First-principles data

m-HfO2(-111) fluorinated to 18.3 F per nm², reaction Hf* + 4 F* + SiH4(g) → Hf vacancy + HfHF3(g) + SiH3F(g) at a top Hf atom (originally bonded to 6 F; already out on the surface, 6.3 Å from its lattice site), rebuilt surface, 1.31 nm² simulation cell by HSE06-D3(BJ)//r²SCAN+rVV10 (remark: r2SCAN+rVV10 missed its lab check on which materials etch; the surface has many rebuilt forms, and lower ones may exist; the surface is metastable, as it has a lower form) => total reaction energy per atom removed 3.42 eV
the aqueous equilibrium [Co(C2H6O7P2)(H2O)4]⁺ ⇌ [Co(C2H5O7P2)(H2O)3] + H2O + H⁺, ligand, in any protonation state: 1-hydroxyethane-1,1-diphosphonate by r²SCAN-D4/SMD//B3LYP-D4 with 12 explicit outer waters (remark: the same calculation in ωB97M-V/SMD missed its lab check; the method's mean absolute error on like measurements is 2.6 log units; a ligand is largely a radical, so the oxidation state is only formal) => pK_a at 25 °C 2.7
CuAu-ordered Ga0.5Al0.5As (P-4m2), Rh on the Al site, ordered alloy by HSE (remark: less sure for a partly filled d or f shell) => E(0/+) - E_VBM 0.46 eV, E_CBM - E(0/+) 1.38 eV, E(-/0) - E_VBM 0.85 eV, E_CBM - E(-/0) 0.99 eV
hydrolytic Si–N scission by the acid H3O⁺(aq) in a SiF3-N(SiH3)2 cluster representing silicon nitride, 6 additional explicit water molecules, 1 M etchant, associative mechanism by ωB97M-V/C-PCM//B3LYP-D4 (remark: this method missed its lab check; probably too high, as the hydronium must stay beside the bond; ωB97M-V's Si-N barriers are far below those from measured etch rates) => activation free energy at 25 °C (largest rise from the reactants or any earlier minimum) 52.4 kJ/mol, log10 k (Eyring, per bond, k in s⁻¹, 25 °C, 1 M etchant) 3.6
TiN(111)/monoclinic HfO2(001)/TiN(111) capacitor, Ti atom (bonded to 3 N at 2.01 to 2.10 Å and 2 O at 2.02 to 2.19 Å; 2.0 Å from the defect's centre; in the electrode's outer plane) at an O vacancy (0.9 Å outside the electrode's outer plane) in a stack by PBEsol ΔSCF on r²SCAN geometries (remark: atoms' shifts narrowly missed their lab check; one small model of the interface) => Ti 2p CLS vs. the same atom with the defect absent -0.36 eV, initial-state Ti 2p binding energy shift relative to the same atom in the defect-free structure -0.46 eV, core-hole screening contribution to the Ti 2p shift with respect to the same atom in the absence of the defect 0.10 eV
In–As bond oxidation in In(OH)2(H2O)-AsH2 (InAs cluster model) by aqueous H2O2, 1 explicit waters beyond the reactants, c(etchant) = 1 mol/L, multistep oxidation by LC-ωPBE-D3(BJ)/SMD//B3LYP-D4 (remark: this method missed its lab check; the metal has fewer neighbors than in many solids, so may react far more easily than its film; the metal may hold too few waters; ωB97M-V's barriers on metals are below measured ones) => activation free energy at 25 °C (largest rise from the reactants or any earlier minimum) 138.4 kJ/mol, log10 k (Eyring, per bond, k in s⁻¹, 25 °C, 1 M etchant) -11.5
tetragonal strontium titanate, Ag on the Ti site, μ_tot(q = 0) = 1 μB, μ_tot(q = -1) = 2 μB by HISS + one-dimensional multiphonon theory with HSE06 coupling (remark: one charge is never the lowest (negative U); the carrier changes its orbital on the way; depends on the cell's size; may include a distortion of the host itself; depends on where the coupling is taken; such values missed their lab check badly, and real capture can be far faster) => direct MPE electron capture cross section at 300 K (initial charge 0) 5.7e-21 cm²
titanium diboride (TiB2) (P6/mmm), vacancy-mediated Li diffusion, substituting for Ti, as a complex with a vacant Ti site by r²SCAN => net atomic charge of Li from Bader analysis, lowest-energy state 0.87 e, μ(Li) in the lowest-energy state 0 μ_B, relaxation volume Ω_rel of the lowest-energy state -1.7 Å^3, shortest Li–B interatomic distance in the most stable configuration 2.36 Å, shortest Li–Ti interatomic distance in the most stable configuration 3.01 Å
indium gallium zinc oxide (ZnInGaO4) (R3m), Sb on the Zn site, ordered model, q = +1, n_def = 1×10²⁰ cm⁻³, without phonon-carrier scattering by r²SCAN + T-matrix and Boltzmann transport (remark: this method missed its lab check on dopants that give free carriers; the defect's scattering is probably a little low; the real, disordered material conducts heat much less well) => mean phonon-defect scattering rate τ⁻¹ at 0.5 THz from the force-constant perturbation V_K alone 0.89 ns⁻¹, mean phonon-defect scattering rate τ⁻¹ at 1 THz from the force-constant perturbation V_K alone 28 ns⁻¹
bare (111)-oriented iridium surface, ordered monolayer of the phosphonic acid C2H7O3P (R-PO(OH)2 → RPO3H* + ½ H2, R = ethyl) by rev-vdW-DF2 (remark: this kind of calculation missed its lab check) => grafting density σ with minimum energy per molecule (σ = 3.93, 4.49 or 5.24) 3.93 molecules/nm²
nickel germanide (NiGe) (Pnma), MnP-type, b < a < c, uniaxial tension along [100], all other stress components relaxed by r²SCAN => lowest Γ-point optical phonon frequency at 22.5% tension (imaginary given as negative) 2.35 THz
GaF3(01-12) at its sixfold site, reaction Ga(OCH3)2* + F* + Si(CH3)3(OCH3)(g) → Ga(OCH3)3* + SiF(CH3)3(g) at a top Ga atom (originally bonded to 6 F), 2.01 nm² cell by r²SCAN+rVV10 (remark: not checked against measurements; a state may be metastable) => reaction energy of the ligand's uptake -0.19 eV
wurtzite-structure ZnO with 4.17% of its cation sites occupied by Co, stress-free, one Zn46Co2O48 SQS, most favourable unconstrained ferroelectric reversal path identified in a cell of 48 f.u. by r²SCAN+rVV10 (remark: not checked against measurements; a structure has almost no gap, so the k-mesh may be too coarse) => activation barrier for ferroelectric switching 66.3 meV per formula unit
indium phosphide (InP), P antisite on the In site, μ_tot(q = +2) = 0 μB, μ_tot(q = +1) = 1 μB by r²SCAN + one-dimensional multiphonon theory with HSE06 coupling (remark: from an extrapolated curve; such values missed their lab check badly, and real capture can be far faster) => direct multiphonon hole capture cross-section at 300 K, charge state +1 1.1e-16 cm²
Rh(EtCp)(cod) adsorbed on Rh(111) precovered with 5.7 CO per nm², 1.57 nm² cell, cod: 1,5-cyclooctadiene by optB88-vdW//rev-vdW-DF2 (remark: the same calculation in rev-vdW-DF2 missed its lab check on clean surfaces) => adsorbate binding energy (negative = attractive) -2.73 eV, ΔE_ads relative to the clean surface (positive = weaker adsorption) -1.11 eV
gaseous Sc(OMe), name: methoxoscandium by binary-encounter-Bethe (BEB) theory on G0W0 levels//ωB97X-D3(BJ) (remark: not checked against measurements) => maximum of the total ionization cross section σ_ion(E) for electron collisions 10.2 Å², energy of the electron-impact ionisation cross-section maximum 64 eV